Computed values

Compound  Symmetry  System  Theory  Remark  Result
nickel silicide Ni<sub>3</sub>Si  Pm-3m  Cd<sub>i</sub> diffusion  r²SCAN  not checked against measurements  barrier to long-range 3D migration 2.03 eV; solution energy at the highest saddle point, relative to bulk Cd 7.42 eV
Sn substituting for Ti at the (011) twin boundary in C54 TiSi<sub>2</sub>  -  coverage of 0.88 solute atoms per nm², with c the longest axis and a the shortest  GGA-PBEsol  not checked against measurements  E<sub>seg</sub> (best site, relative to the matching site in bulk TiSi<sub>2</sub>, negative if bound) -0.86 eV
formation of cyclo[CCHCHCHCH]* and H* from cyclo[CCH<sub>2</sub>CHCHCH]* on the HfN(100) facet with Hf/N termination  -  -  RPBE//rev-vdW-DF2  -  E<sub>a</sub> from the adsorbed reactant 0.60 eV
β-Si<sub>3</sub>N<sub>4</sub>  -  Ir interstitial (Ir<sub>i</sub>), charge -2, spin 1/2, about C3h symmetry, nucleus: Si with 4 N at 1.72 to 1.74 Å, 6.05 Å from the atom with the most spin, mean of 6 alike  HSE  this charge is never the stable one; the isotropic part lacks core polarization  ²⁹Si HFC A<sub>xx</sub> (principal value of smallest magnitude) -1.09 MHz; ²⁹Si hyperfine parameter A<sub>2</sub> (principal values ordered by magnitude) -1.10 MHz; silicon-29 hyperfine interaction along the principal axis of strongest coupling -1.26 MHz
niobium phosphide NbP  I4<sub>1</sub>md  freestanding 0.66-nm-thick (112)-oriented thin film, 6 atomic layers thick, different top and bottom surfaces, ordered adsorption of N (3.4 atoms/nm²) on the Nb-terminated top only, conduction along [1-10] at 300 K  PBEsol + non-self-consistent spin-orbit coupling on rescaled r2SCAN geometries  not checked against measurements; functionals differ widely on its moments; very sensitive to the Fermi level  width-normalised Sharvin conductance G<sub>Sh</sub>/W 2.10 G₀/nm; ballistic electrical conductance divided by cross-section area 0.249 ×10¹⁵ S/m²; conductance per unit cross section relative to bulk in the ballistic limit 3.86; bulk-normalized conductivity (CRTA, same τ as bulk) 1.44; G<sub>bal</sub>/G<sub>bal</sub>,clean along the same crystal direction 0.458
initially clean W(110) with 1.2 O atoms added per nm²  -  recoil ejection of W from the surface, kick along the outward normal to W, 10 W-W and 1 W-O bonds to the surface, 1.16 Å below the highest atom, 0.85 nm² cell at 0 K, one trajectory at 11.45 eV recoil  r2SCAN molecular dynamics  -  restoring force F acting on the recoiling W atom at 15.86 fs 4.13 eV/Å; restoring force F acting on the recoiling W atom at 33.25 fs 2.73 eV/Å; restoring force F acting on the recoiling W atom at 51.25 fs 3.31 eV/Å; restoring force F acting on the recoiling W atom at 69.25 fs 3.45 eV/Å; restoring force F acting on the recoiling W atom at 93.25 fs 2.24 eV/Å; restoring force F acting on the recoiling W atom at 120.25 fs 3.08 eV/Å
cadmium selenide CdSe  F-43m  under [110] uniaxial tensile stress  r²SCAN  -  transverse strain ε_[001] under an applied tensile strain of 1% -0.8 %; transverse strain ε_[001] under an applied tensile strain of 2.5% -1.9 %; transverse strain ε_[001] under an applied tensile strain of 5% -4.1 %; transverse strain ε_[001] under an applied tensile strain of 7.5% -6.3 %; transverse strain ε_[001] under an applied tensile strain of 10% -8.8 %; transverse strain ε_[001] under an applied tensile strain of 12.5% -11.4 %
Si(CH<sub>3</sub>)(CHCH<sub>2</sub>) adsorbed on Al/Cu-terminated θ-CuAl<sub>2</sub> (101) slab  -  -  optB88-vdW//rev-vdW-DF2  the same calculation in rev-vdW-DF2 missed its lab check; the surface itself rearranges  formation energy E<sub>f</sub> with respect to gaseous CH<sub>4</sub>, SiH<sub>4</sub> and H<sub>2</sub> 2.32 eV
bare (111) face of Cu<sub>2</sub>O  -  N atom (in C8H21N2Si; bonded to 2 C and Si) of reacted SiH2(NEt2)2 (split into C8H21N2Si (on Cu and O) and H (on Cu)), surface concentration Γ = 0.81 nm⁻²  r2SCAN ΔSCF on r2SCAN+rVV10 geometries  not checked against measurements; another termination may be more stable; the surface is metastable, as it has a lower form; includes a rearrangement of the slab; other products may be lower  N 1s binding energy shift with respect to N bonded to 2 C and Si in vapour-phase SiH2(NEt2)2 0.38 eV; initial-state part of the N 1s shift (relative to N bonded to 2 C and Si in gaseous SiH2(NEt2)2) 1.66 eV; final-state (screening) part of the N 1s shift (relative to N bonded to 2 C and Si in gaseous SiH2(NEt2)2) -1.28 eV
palladium silicide Pd<sub>2</sub>Si  P-62m  vacancy-mediated migration of Cu, substitutional on the Pd site, paired with a Pd vacancy, chemical potentials limited by the elemental phases or spontaneous vacancy formation, competing compounds neglected  r²SCAN  this method missed its lab check; diffusion in real samples may be far faster  activation energy of diffusion with equilibrium vacancies, Pd-rich 2.45 eV; activation energy of diffusion with equilibrium vacancies, Si-rich 1.41 eV
bare (100) face of TiN  -  O atom (in OS; bonded to S, and to Ti of the surface) of reacted SOCl2 (split into OS (on Ti) and 2 × Cl (on Ti)), surface concentration Γ = 0.86 nm⁻²  RPBE ΔSCF on r2SCAN+rVV10 geometries  not checked against measurements; other products may be lower  O 1s BE shift (after adding the work function of the surface without adsorbates, reference: O attached to S in SOCl<sub>2</sub> vapor) -5.89 eV
amorphous Ga-Zn-O with Ga:Zn = 1:1  -  O atom (bonded to 1 Ga and 2 Zn; 3.50 Å from the defect) at an O vacancy with one H 2.2 Å away (charge -1; as H on metal; the missing O was bonded to 1 Ga and 3 Zn; the metals nearest to the vacant site are Zn at 1.5 Å, Zn at 1.9 Å, Zn at 2.1 Å, Ga at 2.3 Å and Ga at 3.4 Å)  HSE06 on r2SCAN geometries  such values missed their lab check; a learned potential made the glass; the structure isn't a minimum in HSE06; metals trap two of the electrons  ¹⁷O quadrupole coupling C_Q (eQV_zz/h) 4.43 MHz
aluminum nitride AlN  -  Hf–vacancy defect pair (Hf<sub>Al</sub>–V<sub>N</sub>), charge -1, spin 1/2, about C1 symmetry, nucleus: Al with 3 N at 1.93 to 1.96 Å, 2.84 Å from the atom with the most spin  r2SCAN on HSE06 geometries  -  ²⁷Al C<sub>Q</sub> -5.76 MHz; spin density integrated over the atom's Voronoi cell 0.147 electrons
In-terminated InP(001)/Al<sub>2</sub>O<sub>3</sub> heterostructure  -  In atom (bonded to 1 O at 2.07 Å and 2 P at 2.46 to 2.55 Å; 0.0 Å from the defect's centre; 0.9 Å into the InP from the interface) at an In dangling bond (backed by two P and one O) (charge +1; 0.9 Å into the InP from the interface) in a stack  PBEsol ΔSCF on HSE06 geometries  atoms' shifts narrowly missed their lab check; one small model of the interface; includes a wider rearrangement of the stack  In 3d core-level shift (CLS) referenced to the same atom in the defect-free cell 0.79 eV; initial-state part of the defect-induced In 3d BE shift (same atom, with vs. without the defect) 0.99 eV; final-state (screening) contribution to the In 3d binding energy shift relative to the same atom in the defect-free structure -0.20 eV
the gas-phase protolysis SiH2ClNH2 + NH3 → SiH2(NH2)2 + HCl  -  -  transition-state theory with Eckart tunneling on CCSD(T)//ωB97X-D3(BJ)  the same calculation in ωB97M-V missed its lab check on rates  base-10 logarithm of the limiting high-pressure rate constant k<sub>∞</sub> in cm³ molecule⁻¹ s⁻¹ at 100 °C -19.9; base-10 logarithm of the limiting high-pressure rate constant k<sub>∞</sub> in cm³ molecule⁻¹ s⁻¹ at 200 °C -18.6; base-10 logarithm of the limiting high-pressure rate constant k<sub>∞</sub> in cm³ molecule⁻¹ s⁻¹ at 300 °C -17.7; base-10 logarithm of the limiting high-pressure rate constant k<sub>∞</sub> in cm³ molecule⁻¹ s⁻¹ at 400 °C -17.0
amorphous In-Ga-O with In:Ga = 1:1  -  In atom (bonded to 5 O; 2.87 Å from the defect) at an O vacancy (charge 0; the missing O was bonded to 2 In and 2 Ga; nearest metals In at 2.0 Å, Ga at 2.0 Å, Ga at 2.4 Å, In at 2.9 Å and In at 3.4 Å)  LAK on r2SCAN geometries  such values missed their lab check, which had only other elements; a learned potential made the glass; the sign means little, as η is near 1  ¹¹⁵In NMR quadrupolar coupling parameter C_Q 220 MHz